Formula & Symmetry & System & Functional & Remark & Result \\
\hline
MoTaV2Ge2 & P4mm & - & LAK & - & density of states within about 0.2 eV of the Fermi level 0.669 states/eV per atom \\
Au3InSnBi & R3 & +1.8% shear strain between [11-20] and [1-100] & HSE06 & - & density of states within about 0.2 eV of the Fermi level 0.338 states/eV per atom; energy relative to the unstrained cell 0.142 meV/atom; shear stress 0.095 GPa \\
ZrRuSe & F-43m & - & SCAN+rVV10 & - & density of states within about 0.2 eV of the Fermi level 0.097 states/eV per atom \\
Ti6InSb2 & P-62m & - & PBEsol & - & density of states within about 0.2 eV of the Fermi level 0.577 states/eV per atom; shear modulus (Hill average) 42.76 GPa; Young's modulus (Hill average) 114.7 GPa; elastic constant C11 182.3 GPa; elastic constant C12 110.0 GPa; elastic constant C13 93.33 GPa \\
MoNiSn & P63/mmc & - & r2SCAN & doubtful: a missing or small moment may come from starting with too little spin, or none & density of states within about 0.2 eV of the Fermi level 1.131 states/eV per atom; Drude plasma energy (mean over directions) 3.893 eV; Drude plasma energy (in the basal plane) 3.937 eV; Drude plasma energy (along c) 3.801 eV; resistivity times mean free path, ρλ (mean over directions) 10.07 10⁻¹⁶ Ω m²; resistivity times mean free path, ρλ (in the basal plane) 10.31 10⁻¹⁶ Ω m² \\
Ni6GeAs & P4/mmm & - & rev-vdW-DF2 & - & density of states within about 0.2 eV of the Fermi level 0.638 states/eV per atom \\
Ti2MnB6 & R-3m & - & vdW-DF-cx & - & density of states within about 0.2 eV of the Fermi level 0.460 states/eV per atom; spin polarisation near the Fermi level 42.40 %; largest spin moment on one atom 2.187 μB \\
CaAg2La & Fm-3m & - & BLYP & - & density of states within about 0.2 eV of the Fermi level 0.879 states/eV per atom; mean Fermi velocity 3.751 10⁵ m/s \\
Zr3STe5 & P3m1 & - & SCAN+rVV10 & - & density of states within about 0.2 eV of the Fermi level 0.214 states/eV per atom \\
CuNiSn4 & R-3m & - & LDA & - & density of states within about 0.2 eV of the Fermi level 0.344 states/eV per atom \\
NbIn3 & I4/mmm & - & BEEF-vdW & - & density of states within about 0.2 eV of the Fermi level 0.230 states/eV per atom; mean Fermi velocity 2.688 10⁵ m/s \\
La2MgZnN & P4/mmm & at 3 GPa & PBEsol & - & density of states within about 0.2 eV of the Fermi level 0.695 states/eV per atom \\
RuNi5Sn2 & I4/mmm & - & PBEsol & - & density of states within about 0.2 eV of the Fermi level 1.240 states/eV per atom; spin polarisation near the Fermi level -26.30 %; shear modulus (Hill average) 76.66 GPa; Young's modulus (Hill average) 203.3 GPa; elastic constant C11 336.8 GPa; elastic constant C12 101.8 GPa \\
NbVAl & Imma & - & r2SCAN & - & density of states within about 0.2 eV of the Fermi level 0.835 states/eV per atom; Drude plasma energy (mean over directions) 3.826 eV; resistivity times mean free path, ρλ (mean over directions) 11.71 10⁻¹⁶ Ω m² \\
Pt2Si & I4/mmm & +2.4% biaxial strain in the (100) plane, other dimensions held & WC & - & density of states within about 0.2 eV of the Fermi level 0.257 states/eV per atom; mean Fermi velocity 10.48 10⁵ m/s \\
Ti8Hg & I4/mmm & - & BLYP & - & density of states within about 0.2 eV of the Fermi level 1.403 states/eV per atom \\